Simulation summary

crystal & symmetry & method & spectral position of the reflectivity minimum [nm] & dip reflectance [%] \\
\hline
tetragonal Ba$_2$Bi$_3$Pt$_4$Sn & P$\bar{4}$m2 & r2SCAN+rVV10 & 740 & 52 \\
Ta2NiRh & P4mm & r2SCAN & 540 & 53 \\
Sr2MgAu4Si3 & P-4m2 & r2SCAN & 690 & 49 \\
Sc2Ag2Zn15 & R-3m & r2SCAN & 570 & 53 \\
cubic CoGaHfRu & F$\bar{4}$3m & r2SCAN & 530 & 44 \\
tetragonal ordered Ga$_{0.5}$Al$_{0.5}$Bi & I$\bar{4}$2d & r2SCAN+rVV10 & 520 & 38 \\
ScHfP2 & I41/amd & r2SCAN & 660 & 30 \\
orthorhombic ordered Mg$_{0.5}$Zn$_{2.5}$Pt & Immm & r2SCAN & 410 & 49 \\
tetragonal Ca$_5$Pt$_2$Sn & I4/mcm & r2SCAN & 510 & 45 \\
Heusler CeCu2In & - & r2SCAN & 500 & 36 \\
hexagonal AlInZn$_2$Zr$_2$ & P$\bar{6}$m2 & r2SCAN & 440 & 41 \\
orthorhombic AlAu & Pnma & r2SCAN & 510 & 61 \\
tetragonal Al$_4$Au$_2$SiY & P4/nmm & r2SCAN & 670 & 50 \\
monoclinic Bi$_4$Ca$_2$HfY & P2/m & r2SCAN+rVV10 & 500 & 30 \\
tetragonal IrNiP$_2$Sr & I$\bar{4}$m2 & r2SCAN & 480 & 29 \\
monoclinic PSc$_4$SiTe$_2$ & P2/m & r2SCAN & 480 & 35 \\
cubic Cr$_4$MoNb & F$\bar{4}$3m & r2SCAN & 400 & 56 \\
rhombohedral AgSn$_2$Te$_4$ & R$\bar{3}$m & r2SCAN+rVV10 & 520 & 38 \\
Ba2AlGe3 & Pmm2 & r2SCAN & 700 & 31 \\
rhombohedral ordered Rh$_2$As$_{0.8}$P$_{0.2}$ & R$\bar{3}$m & r2SCAN & 440 & 37 \\
tetragonal BaCuPdSi$_2$ & I$\bar{4}$m2 & r2SCAN & 520 & 31 \\
Ba2Pt6AlSi & R-3m & r2SCAN & 610 & 50 \\
YCu3V4O12 & C2/m & r2SCAN+U & 610 & 20 \\
Ru2CuZn & P4mm & r2SCAN & 620 & 63 \\